According to HSE06, an O vacancy near the interface of amorphous La2O3 on amorphous HfO2 (0.4 Å into the amorphous La2O3 from interface 2, at a site bonded to 1 Hf + 3 La) (remark: one site in one model; the defect moves or rebonds away from this site; a lower structure may be missing; this method missed its lab check; includes rebonding) has a charge transition level above the a-La2O3 VBM for +2 → +1, at the fixed geometry of the initial charge state of 4.33 eV, a charge transition level above the a-La2O3 VBM for +1 → +2, at the fixed geometry of the initial charge state of 2.13 eV and a ΔQ between the relaxed geometries of charge states +2 and +1 of 8.2 amu^½ Å.